* N3≡Si• dangling bond near the Si3N4/Al0.25Ga0.75N polar-face interfaces, 5.1 Å into the amorphous Si3N4 from interface 2, the N face, (000-1), of Al0.25Ga0.75N against Si3N4, total charge 0, reaction: Si• + HF → Si-F + H: HSE06 + transition-state theory with a kT/h prefactor (remark: one path at one site in one model; a higher saddle may be missing; more than one step, with one saddle converged; not checked against measurements) log10 of the zero-point-corrected reverse rate per second (at 125 °C) 4.9, log10 of the zero-point-corrected reverse rate per second (at 400 °C) 8.4
* gas-phase reaction AsCl2(NEt2) → AsCl2 + NEt2: r2SCAN-D4//PBE0-D3(BJ) (remark: not checked against measurements) bond dissociation enthalpy at 298 K 223.6 kJ/mol
* reaction Al(CH3CH(CH2)CH3)3Br* → Al(CH3CH(CH2)CH3)2Br* + CH3CH(CH2)CH3* on Al-terminated γ-TiAl(110): rev-vdW-DF2 (remark: this method puts whole depositions too far uphill) reaction energy (each species adsorbed separately) -0.32 eV
* clean Mo(110) vs. amorphous SiO2 with 4.1 OH/nm², initial uptake of MoO2Cl2 after the inhibitor butyl(dimethylamino)dimethylsilane (100 Pa; a layer with a one-molecule gap in each cell wherever it stays), P_prec = 10 Pa: transition-state theory on optB88-vdW//r2SCAN+rVV10 (no better than guessing on published processes) (remark: r2SCAN+rVV10 missed its lab check on sticking probabilities; first steps on ideal surfaces, not a film's selectivity; one patch of a glass that a learned potential made; the slab has a lower form; this approach missed its lab check on selectivity; uptake on Mo(110) is rough; uptake on SiO2 may be too high) log10 of the uptake rate on Mo(110) over that on SiO2 (250 °C) 4.7, log10 of the uptake rate on Mo(110) over that on SiO2 (400 °C) 4.7
* the reaction C2* → 2 C* on Si-terminated HfSi(210) (axes b < c < a): rev-vdW-DF2 (remark: the saddle has no imaginary mode on a rigid slab; the surface itself rearranges) C-C distance in the transition state (breaking bond) 2.42 Å, net Bader charge on the adsorbate in the transition state -3.45 e, zero-point correction to the forward barrier -0.09 eV
* aminated monoclinic HfO2(001) (bridging NH2: 3.8 nm⁻², bridging OH: 3.8 nm⁻²), N atom (in C6H18HfN3; bonded to 2 C and Hf, and to Hf of the surface) of the adsorbed product of the step N-H* + Hf(NMe2)4 → N-Hf(NMe2)3* + HNMe2, adsorbate coverage of 0.95 per nm²: PBEsol ΔSCF on r2SCAN+rVV10 geometries (remark: its lab check passed, but had no case like this; the surface is metastable, as it has a lower form; the product may have lower forms) core-level N 1s binding energy (from the vacuum level of the adsorbate-free surface, calibrated to one measured line) 402.36 eV
* hydrogen-passivated Si0.5Ge0.5(100)-2×1 surface (one H on each dimer atom), C atom (in C2H5; bonded to 3 H and C) of reacted AlEt3 (split into C4H10Al (on Ge) and C2H5 (on Si)), adsorbate coverage of 0.82 per nm²: r2SCAN on r2SCAN+rVV10 geometries (remark: one random arrangement of the alloy; other products may be lower) Bader charge of C (ground state) -0.01 e, Bader charge of C (with the core hole, counting its charge) -1.09 e, adsorbate's gain of Bader electrons with the core hole (which overstates the charge transfer) 0.19
* amorphous multicomponent oxide with In, Ga and Zn cations in a mole ratio of 4:2:3, O atom (bonded to 2 In and 2 Zn; 3.63 Å from the defect) at interstitial H (charge -1; as a hydroxyl; nearest metals In at 2.6 Å, In at 2.8 Å, Zn at 2.8 Å, In at 2.9 Å and Zn at 3.0 Å): HSE06 on r2SCAN geometries (remark: such values missed their lab check; a learned potential made the glass; it may ionize in a larger cell; metals trap two of the electrons, and in HSE06 such forms are almost never as stable as charge +1; the sign means little, as η is near 1) quadrupole coupling C_Q of ¹⁷O 2.87 MHz
* uncovered (111) face of CoSi2 with a terminal silicon–cobalt–silicon trilayer, Cl atom (bonded to Si and Co of the surface) of adsorbed atomic Cl, adsorbate coverage of 0.91 per nm²: r2SCAN on r2SCAN+rVV10 geometries Bader charge of Cl (ground state) -0.66 e, Bader charge of Cl (with the core hole, counting its charge) -0.09 e, adsorbate's gain of Bader electrons with the core hole (which overstates the charge transfer) 0.43
* a-SiO2 with a surface OH coverage of 4.1 per nm², reaction O-H* + Mo(cht)(CO)3 → O-Mo(CO)3(cht·H)* (Mo(cht)(CO)3 = tricarbonyl(cycloheptatriene)molybdenum) at a full inhibitor layer of acetic acid (bound by AcOH + OH* → C2H3O2* + H2O; 3.4 per nm²), less one molecule per cell,, surface cell area 1.45 nm²: HSE06-D3(BJ)//r2SCAN+rVV10 (remark: not checked against measurements; one patch of a glass that a learned potential made; the slab has a lower form) transition-state energy (relative to the separated reactants) 0.48 eV, activation barrier (from the adsorbed state) 1.34 eV, shift of the transition-state energy by the inhibitor (inhibited less uninhibited surface, each at its best site) 0.51 eV, reaction energy (from the separated reactants to the adsorbed products) -0.38 eV
* interstitial H in amorphous In-Ga-Zn oxide (In:Ga:Zn = 5:1:3), 168-atom sample no. 5: HISS + transition-state theory with r2SCAN prefactors (remark: a learned potential made the glass; the activation energy is too high, to judge by measurements) activation energy of the defect's diffusivity (charge +1, 100 to 400 °C) 1.69 eV, log10 of the diffusivity's Arrhenius prefactor in cm²/s (charge +1, 100 to 400 °C) -0.1
* aqueous oxidation of the Si-H bond of Si(OSiH3)2(SiH3)-H (a cluster model of silicon's native oxide) by HO2⁻, microsolvated by 3 additional H2O, c(etchant) = 1 mol/L, oxidation in multiple steps: ωB97M-V/C-PCM//B3LYP-D4 (remark: this method missed its lab check) Gibbs energy of the reactant complex relative to the separated reactants (25 °C) 33.3 kJ/mol, Gibbs energy of the intermediate relative to the separated reactants (adduct, 25 °C) -16.6 kJ/mol, Gibbs energy of the second transition state relative to the separated reactants (H-O forms, Si-H breaks, O-O breaks and H transfer, 25 °C) 44.4 kJ/mol, Gibbs energy of the product complex relative to the separated reactants (25 °C) -466.7 kJ/mol